Computed values

GaP [F-43m], interstitial Cu at the core of the pure-edge Lomer dislocation with Ga core atoms, Burgers vector 1/2⟨110⟩, line along ⟨110⟩, glide plane (001), core structure: 5/7 ring, one defect per 15.4 Å of line by dielectric-dependent r²SCAN hybrid on r²SCAN geometries (remark: the same calculation in r2SCAN missed its lab check in Si; may be much too strong, as the cell's other dislocations add to the shear; includes the potential of a charged line, which depends on the cell; the crystal between the cell's cores is strongly sheared) => binding energy to the dislocation (positive if they attract, charge +1) 1.06 eV
fluorinated rutile SnO2(110), with 9.3 F per nm², reaction Sn(OiPr)2* + 2 F* → Sn vacancy + SnF2(OiPr)2(g) at a top Sn atom (originally bonded to 5 O and 1 F), 1.29 nm² cell by r²SCAN+rVV10 (remark: not checked against measurements; a state may be metastable; sensitive to the slab's thickness) => desorption energy of the etch product 3.90 eV
SiH2Cl2 adsorbed on Ni/Si-terminated NiSi(111) precovered with 1.3 iPr-amd per nm², 1.54 nm² cell, iPr-amd: N,N'-diisopropylacetamidinate by rev-vdW-DF2 => net Bader charge on the adsorbate -0.06 e, work function change on adsorption 0.28 eV, highest harmonic wavenumber of the adsorbate 2216 cm-1
cubic BN (F-43m) with Be on 6.25% of the B sites (5.3×10²¹ cm⁻³), periodic array of neutral dopants, at the undoped r2SCAN lattice, no spin-orbit coupling by TASK on r²SCAN geometries (remark: not checked against measurements) => dopant scattering potential for holes (rms matrix element times cell volume, between states 1.23 Å⁻¹ apart and 0.47 eV from the band edge) 33 eV Å³
anatase TiO2 (I41/amd) with W on 6.25% of the Ti sites (1.8×10²¹ cm⁻³), periodic array of neutral dopants, at the undoped r2SCAN lattice, no spin-orbit coupling by LAK on r²SCAN geometries (remark: not checked against measurements) => magnetic moment per dopant 0.97 μB, magnetic moment on W 0.49 μB, magnetic moment on W's neighbors -0.03 μB
aqueous acid attack by H3O⁺ on cluster-modeled In2O3 (InF2(H2O)-OIn(OH)2(H2O)) with hydrolytic In-O bond rupture, 3 further explicit waters, etchant at 1 mol/L, hydrolysis by r²SCAN-D4/SMD//B3LYP-D4 (remark: this method missed its lab check; the metal has fewer neighbors than in many solids, so may react far more easily than its film; the metal may hold too few waters; ωB97M-V's barriers on metals are below measured ones; forms with a further bridge, which can be much lower, were left out) => Gibbs energy barrier at 25 °C (largest rise from the reactants or any minimum reached first) 46.6 kJ/mol
conversion of adsorbed H2O to adsorbed OH plus adsorbed hydrogen on Ir(211) covered beforehand by 1.6 hfac per nm², 1.82 nm² cell, hfac: hexafluoroacetylacetonate by RPBE//rev-vdW-DF2 => activation barrier from the adsorbed reactant 0.74 eV, reverse activation barrier from the separately adsorbed products 1.25 eV
Ag diffusion along the coincidence interface of Cu(111) with C-terminated 3C-SiC(-1-1-1), matched at 13:9 surface cells, rotated by 13.9°, SiC strained by -1.4% and -1.4% by PBEsol (remark: the same calculation in r2SCAN missed its lab check; an idealized interface) => activation energy including any defect formation (along [-101]) 1.52 eV, activation energy including any defect formation (along [1-21]) 1.52 eV, activation energy in the easiest direction minus the bulk's -0.40 eV, activation energy in the easiest direction minus the bulk's, plus the segregation energy -0.43 eV
amorphous 4:1:1 indium-gallium-zinc oxide, In atom (neighbours O at 2.10, 2.14, 2.32, 2.33 and 2.44 Å; H at 1.85 Å; nearest metal In at 3.15 Å; 1.85 Å from the defect) at an O vacancy holding one H (charge +1; as H on metal; the missing O was bonded to 3 In; nearest metals In at 2.1 Å, In at 2.3 Å, In at 2.5 Å, In at 3.1 Å and In at 3.2 Å) by HSE06 ΔSCF on r²SCAN geometries (remark: not checked against measurements; a learned potential made the glass; without the cell's charged background, about 0.2 eV higher per unit of positive charge) => core-level In 3d binding-energy shift (relative to its element's mean in the defect-free film) 0.30 eV
O-deficient orthorhombic Pca2_1 Hf0.5Zr0.5O2 with uncompensated vacancies on 3.12% of the O sites, clamped to the polar phase's (001) plane at -2% biaxial strain, in its own lowest orientation, one quasi-random Hf16Zr16O62 cell by HSE06 on r²SCAN+rVV10 geometries (remark: not checked against measurements) => calculated band gap (counting any defect levels) 2.34 eV
protonolysis reaction Hf(NH2)3Cl(g) + NH3(g) → Hf(NH2)4(g) + HCl(g) by PBE0-D3(BJ)//ωB97X-D3(BJ) (remark: the same calculation in ωB97M-V missed its lab check on transition metals' reaction enthalpies) => reaction enthalpy at 298 K 113.0 kJ/mol
hydroxylated α-cristobalite SiO2(101) (single silanols, 4.9 OH/nm²), O atom (in GeH3O3; bonded to H and O; accepting an H bond from O, donating an H bond to O) of the adsorbed product of the step O-GeH3* + O3 → O-GeH2(OOOH)* (earlier: Ge2H6 binds at O-H and loses GeH3 as GeH4; GeH3 = germyl), coverage 0.61 per nm² by PBEsol ΔSCF on r²SCAN+rVV10 geometries (remark: its lab check passed, but had no case like this; the product may have lower forms) => core-level O 1s binding energy (from the vacuum level of the adsorbate-free surface, calibrated to one measured line) 539.44 eV, core-level O 1s binding-energy shift (relative to the substrate's own line) 1.50 eV
amorphous Ga-Zn mixed oxide with a molar Ga-to-Zn ratio of 1:2, Ga atom (neighbours O at 1.83, 1.83, 1.84 and 1.92 Å; nearest metal Zn at 3.05 Å), defect-free, quenched sample 3 by HSE06 ΔSCF on r²SCAN geometries (remark: not checked against measurements; a learned potential made the glass) => core-level Ga 2p binding-energy shift (relative to its element's mean in the defect-free film) -0.35 eV
baddeleyite (ZrO2), O-site vacancy next to Ca replacing Zr, charge +1, spin 1/2, on the O site with 3 Zr at a mean 2.09 Å, about C1 symmetry, nucleus: O with 2 Zr at 2.15 to 2.25 Å and 1 Ca at 2.27 Å, with the most spin by HSE06 (remark: this charge is never the stable one) => net p spin on the atom (in its PAW sphere) 0.667 electrons
Al4Sb3As [P-43m], Mn replacing Al, an ordered alloy, in the growth that favours it most, with chemical potentials relative to the elements of -0.43 eV for Mn and -0.3 eV for Al by r²SCAN+rVV10 with HSE06 band edges (remark: not checked against measurements) => formation energy with Fermi level at valence band top (charge +1) 1.26 eV, formation energy with Fermi level at valence band top (charge -1) 1.58 eV, formation energy with Fermi level in mid gap 0.86 eV
monoclinic HfO2 [P21/c], Li in an interstitial position next to Y replacing Hf, charge +1, spin 1/2, about C1 symmetry, nucleus: O with 3 Hf at 2.03 to 2.18 Å, 2.75 Å from the atom with the most spin by HSE06 (remark: a lower, rearranged state exists) => isotropic ¹⁷O hyperfine coupling a -9.10 MHz, axial ¹⁷O hyperfine coupling b (A∥ = a + 2b) -8.51 MHz, net spin on the atom (in its Voronoi cell) 0.047 electrons, net s spin on the atom (in its PAW sphere) 0.001 electrons, net p spin on the atom (in its PAW sphere) 0.044 electrons
amorphous Ga-Zn mixed oxide with a molar Ga-to-Zn ratio of 1:1, O atom (neighbours Ga at 1.92 Å (which has 4 O), Ga at 1.94 Å (4 O), Ga at 2.02 Å (4 O), Zn at 2.05 Å (4 O); 3.96 Å from the defect) at an O vacancy (charge +2; the missing O was bonded to 2 Ga and 1 Zn; nearest metals Ga at 2.0 Å, Ga at 2.1 Å, Zn at 2.5 Å, Ga at 3.3 Å and Ga at 3.4 Å) by HSE06 on r²SCAN geometries (remark: such values missed their lab check; a learned potential made the glass) => quadrupole coupling C_Q of ¹⁷O -3.32 MHz, field-gradient asymmetry η 0.09
amorphous 1:4:1 indium-gallium-zinc oxide, H atom (neighbours Ga at 1.53 Å (which has 3 O); nearest O at 2.72 and 2.82 Å) at an O vacancy holding one H (charge -1; as H on metal; the missing O was bonded to 3 Ga; nearest metals Ga at 1.7 Å, Ga at 1.7 Å, Ga at 1.7 Å, Ga at 3.5 Å and Ga at 3.7 Å) by LAK on r²SCAN geometries (remark: such values missed their lab check, which had only other elements; a learned potential made the glass; metals trap two of the electrons, and in HSE06 such forms are almost never as stable as charge +1) => quadrupole coupling C_Q of ²H 0.087 MHz, field-gradient asymmetry η 0.02
the reaction cyclo[CH2CH2CH2CH2CH2]* → cyclo[CH2CH2CH2CH2CH]* + H* on Si/Ti-terminated Ti5Si3(0001) by optB88-vdW//rev-vdW-DF2 (remark: the same calculation in rev-vdW-DF2 missed its lab check; the program warned about an electronic state) => activation barrier from the adsorbed reactant 0.27 eV, energy of the transition state relative to the gas-phase reactant -0.36 eV
polar orthorhombic (Pca21) HfO2 with La on 6.25% of the cation sites and compensating vacancies on 1.56% of the O sites, (001) film at -2% biaxial strain, one quasi-random Hf30La2O63 cell, uniform polarization reversal through the tetragonal structure by LDA (remark: the same calculation in r2SCAN+rVV10 missed its lab check; the tetragonal structure is distorted; real films switch at far lower fields) => intrinsic coercive field from the path's steepest slope (forward) 22.4 MV/cm, intrinsic coercive field from the path's steepest slope (backward) 11.8 MV/cm
H-covered InN(0001), reaction GaCl(g) + H* → GaHCl* (insertion in a surface bond) at a surface In atom, H on three top atoms in four, 1.30 nm² cell by transition-state theory on r²SCAN+rVV10 (remark: not checked against measurements) => log10 of the rate constant of crossing the barrier in s⁻¹ (from the adsorbed state, 400 °C) 3.5, log10 of the rate constant of crossing the barrier in s⁻¹ (from the adsorbed state, 550 °C) 5.2, log10 of the rate constant of crossing the barrier in s⁻¹ (from the adsorbed state, 700 °C) 6.3
wurtzite AlN [P63mc], Mg replacing Al next to Hf replacing Al, charge +1, spin 1/2, about Cs symmetry, nucleus: Hf with 5 N at 2.01 to 2.92 Å, part of the defect, 5.03 Å from the atom with the most spin by HSE06 (remark: the isotropic part lacks core polarization) => isotropic ¹⁷⁷Hf hyperfine coupling a 4.75 MHz, axial ¹⁷⁷Hf hyperfine coupling b (A∥ = a + 2b) 0.59 MHz
4H-SiC [P63mc], vanadium replacing Si next to Be replacing Si, 4H polytype, charge -2, spin 1/2, on the hexagonal site of Si and the quasi-cubic site of Si, about Cs symmetry, nucleus: V with 4 C at 1.85 to 2.09 Å, part of the defect and with the most spin by r²SCAN on HSE06 geometries => net spin on the atom (in its Voronoi cell) 1.006 electrons
free-standing Hf0.5Zr0.5O2 slab (parent phase: polar orthorhombic Pca21, orientation: (100), cation layers: 6), polar axis c, Hf and Zr in alternate planes, with 1 × (O replaced by 2 F) on each face per 26 Å² cell by HSE06 on r²SCAN+rVV10 geometries (remark: not checked against measurements; the bare film is only metastable) => energy change from the bare film (per O replaced by 2 F, taking up HF and giving off H2O, negative if favorable) -2.422 eV, change in ionisation energy from the bare film (from the bulk band edge, mean of both faces) 0.38 eV